Simulation summary

Mg₂Pd₅Al intermetallic (space group Pbam, #55) was studied in r2SCAN, where its lattice parameter a equals 5.440 Å, its unit cell dimension b equals 10.62 Å, its cell length c equals 4.126 Å, its ρ equals 8.470 g/cc, its mean NN distance equals 2.602 Å and its minimum atomic pair distance r_min equals 2.546 Å.

Within r²SCAN+D3(BJ), a P atom occupying a S lattice site (P_S) in cinnabar (HgS) (1 out of 12) is found to have a lattice parameter a of 4.172 Å, a cell length c of 9.535 Å, an avg. dopant–NN distance (2 neighbors) of 2.405 Å and a relative change in mean atomic volume of -0.320 %.

Within r²SCAN+SOC, a neutral vacancy on the Mg sublattice (V_Mg) (next to 1 Ga, 10 Mg and 1 Zn) in Mg₆ZnGa intermetallic (space group C2/m, #12) (32-atom supercell, referenced to the pure elements) (remark: doubtful: it includes the strain energy of another functional's geometry) is found to have a formation enthalpy of 0.62 eV.

A (010)-oriented surface of AgCuNiSn intermetallic (space group Ama2, #40) (d_slab = 8.9 Å) was studied in TASK, where its computed VBM–CBM gap equals 0.00 eV.

A (100)-oriented surface of strontium ruthenium rhodium phosphide (SrRuRhP₂) (space group I-4m2, #119) (d_slab = 5.9 Å) was studied in HSE03 (remark: doubtful: it includes the strain energy of another functional's geometry), where its surface energy σ equals 1.52 J/m2.

The (11-20) surface of NaLiBe2As2 (space group P-3m1) (5.7 Å film) was studied in HSE06, where its electron affinity χ equals 3.13 eV.

Within r²SCAN+SOC, Mo₂Si₃C₅ (space group Imm2, #44) is found to have a computed VBM–CBM gap of 0.00 eV.

Neutral interstitial N (Nᵢ) in Pt₂Pd₃Cu intermetallic (space group P4/mmm, #123) (54 atoms per supercell) was studied in HSE12, where its density of states N(E) averaged over approximately EF ± 0.4 eV equals 0.660 states/eV per atom.

Within BEEF-vdW, Pt₅Cu intermetallic (space group Cmmm, #65) is found to have a density of states N(E) averaged over approximately EF ± 0.2 eV of 1.112 states/eV per atom.

tantalum niobium indium selenide (Ta₂NbIn₂Se₆) (space group R32, #155) was studied in MACE-MPA-0 (machine-learned potential), where its elastic stiffness constant C44 equals 9.58 GPa, its Poisson's ratio (Hill) equals 0.285, its longitudinal wave speed cL in a polycrystal equals 3.112 km/s, its polycrystalline shear wave velocity equals 1.706 km/s and its Debye temperature ΘD from the average sound velocity equals 195.5 K.

Within LDA, Os substituting for Ru in RuSn2 (space group I4/mcm) (12.5% Os) is found to have a density of states N(E) averaged over approximately EF ± 0.4 eV of 0.679 states/eV per atom.

A Sb atom occupying a Te lattice site (Sb_Te) in copper mercury gallium telluride (CuHg₂GaTe₄) (space group I-42m, #121) (1 out of 16) was studied in r2SCAN, where its computed energy separation between the highest filled and lowest empty states equals 0.000 eV.

Within mBEEF, SrYZn₂Ga₂ intermetallic (space group P-3m1, #164) (remark: doubtful: it includes the strain energy of another functional's geometry) is found to have a ΔEf of -0.55 eV per atom.

A (100)-oriented surface of MnCoGa intermetallic (space group I4mm, #107) (d_slab = 5.9 Å) was studied in HSE06, where its net magnetization equals 1.83 μB per atom.

Within HSE06, a W atom occupying a Cr lattice site (W_Cr) in Cr₂GaC MAX phase (1 out of 16) is found to have a density of states N(E) averaged over approximately EF ± 0.4 eV of 0.355 states/eV per atom.

Within r2SCAN, a neutral Zn vacancy (8-fold site) in Rh2PdZn3 (space group P4/mmm) (24-atom cell) is found to have a density of states N(E) averaged over approximately EF ± 0.4 eV of 0.605 states/eV per atom.

Within r2SCAN, Pt substituting for Ni (site 1 of 2) in HfTaNi6 (space group P-6m2) (1 in 18) is found to have a lattice parameter a of 5.185 Å, a cell length c of 4.284 Å, an avg. dopant–NN distance (12 neighbors) of 2.640 Å and a relative change in mean atomic volume of 1.873 %.

RuRh₈ intermetallic (space group I4/mmm, #139) was studied in PET-OMat-S (machine-learned potential) (remark: without LO-TO splitting), where its highest phonon wavenumber at q = 0 (without LO–TO splitting) equals 225 cm-1.

A (100)-oriented surface of BaCuSn intermetallic (space group P4/nmm, #129) (d_slab = 4.7 Å) was studied in PBEsol (remark: doubtful), where its density of states N(E) averaged over approximately EF ± 0.2 eV equals 0.655 states/eV per atom.

The (100) surface of ZrNbNO3 (space group P21) (14.9 Å film) was studied in HISS, where its computed VBM–CBM gap equals 4.45 eV.

Within r2SCAN, a (11-20)-oriented surface of lanthanum palladium copper germanide (La₂PdCuGe₂) (space group P-6m2, #187) (d_slab = 4.3 Å) is found to have a density of states N(E) averaged over approximately EF ± 0.2 eV of 1.000 states/eV per atom.

The (010) surface of YWN3 (space group Ama2) (7.2 Å film) was studied in PBEsol, where its E_vac − E_VBM equals 4.72 eV.

K₂SrCdBi₂ intermetallic (space group P-4m2, #115) was studied in PBEsol, where its average volume per atom equals 37.4 A^3/atom.

Within PBEsol, a Cd atom occupying an In lattice site (Cd_In) in LaPd₃In₂ intermetallic (space group P6₃/mmc, #194) (x_Cd = 25%) is found to have a density of states N(E) averaged over approximately EF ± 0.4 eV of 0.525 states/eV per atom.